{"compound": "Tl2LiMnH6", "space_group": "No. 164", "system": "keeping the Cs2LiMnH6 lattice", "method": "PBEsol+DMFT", "largest lasting moment of a d shell in the paramagnet [μB]": 3.029, "largest instantaneous moment of a d shell [μB]": 3.268}
{"compound": "Sr2ZrNbO6", "space_group": "No. 12", "method": "SevenNet-0 (machine-learned potential)", "shear modulus (Hill average) [GPa]": 56.60, "Young's modulus (Hill average) [GPa]": 150.8, "Poisson's ratio (Hill average)": 0.332, "longitudinal speed of sound in a polycrystal [km/s]": 6.452, "transverse speed of sound in a polycrystal [km/s]": 3.233, "elastic Debye temperature [K]": 448.3}
{"compound": "Ag2Cu5", "space_group": "No. 139", "system": "starting from the I4/mmm structure", "method": "AM05", "remark": "doubtful: it includes the strain energy of another functional's geometry", "formation energy [eV per atom]": 0.1}
{"compound": "HfV2Te4", "space_group": "No. 8", "method": "MACE-MPA-0 (machine-learned potential)", "shear modulus (Hill average) [GPa]": 27.29, "Young's modulus (Hill average) [GPa]": 67.55, "Poisson's ratio (Hill average)": 0.238, "longitudinal speed of sound in a polycrystal [km/s]": 3.273, "transverse speed of sound in a polycrystal [km/s]": 1.920, "elastic Debye temperature [K]": 215.8}
{"compound": "PbSnTe2", "space_group": "P4/mmm", "method": "PET-OMat-S (machine-learned potential)", "energy relative to the Pmm2 order [meV/atom]": 3.040}
{"compound": "SrPbCl6", "space_group": "No. 148", "method": "optPBE-vdW", "lowest optical phonon at the zone centre (negative if imaginary) [cm⁻¹]": 38.51}
{"compound": "PbZn5Se6", "space_group": "No. 156", "method": "SevenNet-0 (machine-learned potential)", "formation energy [eV per atom]": -0.7}
{"compound": "TiSn2Pt2Se10", "space_group": "No. 12", "system": "at 1.5 GPa", "method": "OFR2", "density of states within about 0.4 eV of the Fermi level [states/eV per atom]": 0.188}
{"compound": "MoPt3Cu2", "space_group": "No. 123", "method": "r2SCAN", "density of states within about 0.2 eV of the Fermi level [states/eV per atom]": 0.561}
{"compound": "Lu3ScGe4", "space_group": "Cm", "method": "PBEsol", "density of states within about 0.2 eV of the Fermi level [states/eV per atom]": 0.446}
{"compound": "YB12", "space_group": "Fm-3m", "method": "SCAN", "calculated band gap [eV]": 0.0, "experiment": "band gap = 0 eV (a metal, no gap)"}
{"compound": "Sc2InGaO6", "space_group": "R3", "system": "+1.5% uniaxial strain along [11-20], other dimensions held", "method": "r2SCAN", "remark": "doubtful", "hole mass (harmonic mean over directions) [m_e]": 2.036}
{"compound": "LiLu2NbO6", "space_group": "No. 14", "system": "keeping the LiLa2NbO6 lattice", "method": "PBEsol", "remark": "doubtful", "hole mass (harmonic mean over directions) [m_e]": 3.228}
{"compound": "BaLaO6I", "space_group": "No. 149", "method": "HSE06", "calculated smallest direct gap [eV]": 3.783}
{"compound": "ZrCo5", "space_group": "No. 191", "method": "HSE06", "net magnetic moment [μB per atom]": 1.3}
{"compound": "IrAg2CuAl4", "space_group": "No. 156", "system": "+1.5% biaxial (0001) strain at constant perpendicular cell length", "method": "HSE06", "calculated band gap [eV]": 0.0}